Calculated properties

We ran PET-OMat-S (machine-learned potential) on Al4P2NAs (space group Pm) and found that its shear modulus (Hill average) is 46.30 GPa, its Young's modulus (Hill average) is 117.8 GPa, its highest zone-centre vibration of the computed cell is 537.9 cm⁻¹, its energy of mixing from Al4P3As and Al4N3As in the Amm2 structure is 105.2 meV/atom, its Poisson's ratio (Hill average) is 0.272 and its Vickers hardness (empirical estimate) is 6.992 GPa.
We ran PET-MAD-S 1.6 (machine-learned potential) on CdSrF4 (space group R-3m, #166) and found that its shear modulus (Hill average) is 30.85 GPa, its Young's modulus (Hill average) is 83.14 GPa, its elastic constant C11 is 126.1 GPa, its elastic constant C12 is 72.55 GPa, its elastic constant C13 is 71.71 GPa and its elastic constant C33 is 134.2 GPa.
When RuNiGe2 (space group Pmc21) is calculated with MACE-MPA-0 (machine-learned potential), the shear modulus (Hill average) is 70.65 GPa, the Young's modulus (Hill average) is 180.8 GPa, the Poisson's ratio (Hill average) is 0.279, the longitudinal speed of sound in a polycrystal is 5.122 km/s, the transverse speed of sound in a polycrystal is 2.834 km/s and the elastic Debye temperature is 386.4 K.
We ran PET-OMat-S (machine-learned potential) on Fe3MnLa4Si4 (space group I-42m, #121) and found that its shear modulus (Hill average) is 35.52 GPa, its Young's modulus (Hill average) is 90.07 GPa, its highest zone-centre vibration of the computed cell is 379.5 cm⁻¹ and its energy of mixing from LaFeSi and LaMnSi in the P4/nmm structure is 9.179 meV/atom.
When ordered Cd0.75Hg0.25Se (space group P-43m, #215) is calculated with PET-OMat-S (machine-learned potential), the shear modulus (Hill average) is 14.59 GPa, the Young's modulus (Hill average) is 39.38 GPa, the energy of mixing from HgSe and CdSe in the F-43m structure is 3.589 meV/atom, the Poisson's ratio (Hill average) is 0.349, the longitudinal speed of sound in a polycrystal is 3.273 km/s and the transverse speed of sound in a polycrystal is 1.575 km/s.
When Te5Se (space group C2, #5) is calculated with r2SCAN+D3(BJ), the shear modulus (Hill average) is 14.13 GPa, the Young's modulus (Hill average) is 34.86 GPa, the energy of mixing from Te and Se in the P3121 structure is -2.212 meV/atom, the Poisson's ratio (Hill average) is 0.233, the longitudinal speed of sound in a polycrystal is 2.604 km/s and the transverse speed of sound in a polycrystal is 1.536 km/s.
When ordered Ta0.5Nb0.5P (space group Imm2, #44) is calculated with PBE, the shear modulus (Hill average) is 112.8 GPa and the Young's modulus (Hill average) is 284.3 GPa.
We ran PET-MAD-S 1.6 (machine-learned potential) on PdPtGeSi (space group Pmn2_1, #31) and found that its shear modulus (Hill average) is 62.59 GPa and its Young's modulus (Hill average) is 164.7 GPa.